Simulation summary

[transition-state theory on ωB97M-V//r2SCAN+rVV10 (no better than guessing on published processes)] Si(110) bearing one H per top Si atom, paired against amorphous SiO2 with an OH coverage of 4.1 nm⁻², initial uptake of Ge2H6 with no inhibitor, P_prec = 10 Pa (remark: r2SCAN+rVV10 missed its lab check on sticking probabilities; first steps on ideal surfaces, not a film's selectivity; one patch of a glass that a learned potential made; the slab has a lower form; this approach missed its lab check on selectivity; uptake on H-terminated Si(110) is rough): log10(rate on H-terminated Si(110) / rate on SiO2) at 400 °C = -7.9, log10(rate on H-terminated Si(110) / rate on SiO2) at 500 °C = -7.5, log10(rate on H-terminated Si(110) / rate on SiO2) at 600 °C = -6.5